Calculated properties

* LiTi$_{2}$Ir$_{3}$(0001) surface in P-3m1, #164: r²SCAN surface formation energy 2.6 J/m²